Calculated properties

According to r2SCAN, harmonic, MnP-type iridium monosilicide (Pnma, orthorhombic) has a highest optical phonon frequency at the Gamma point calculated with r2SCAN without LO/TO splitting of 435 cm-1, a r²SCAN minimum phonon frequency (negative if imaginary, otherwise set to 0) of -30 cm-1, a lowest Γ-point optical phonon frequency (r2SCAN, negative if imaginary) of 86 cm-1, an upper limit of the r2SCAN phonon spectrum of 455 cm-1 and a min. cell-doubling phonon freq. (r2SCAN, imaginary as negative) of 44 cm-1.
According to r2SCAN, harmonic, Hf$_{8}$Ni$_{4}$N (Imma, orthorhombic) has a highest optical phonon frequency at the Gamma point calculated with r2SCAN without LO/TO splitting of 541 cm-1, a r²SCAN minimum phonon frequency (negative if imaginary, otherwise set to 0) of -7 cm-1, a lowest Γ-point optical phonon frequency (r2SCAN, negative if imaginary) of 33 cm-1, an upper limit of the r2SCAN phonon spectrum of 542 cm-1 and a min. cell-doubling phonon freq. (r2SCAN, imaginary as negative) of -7 cm-1.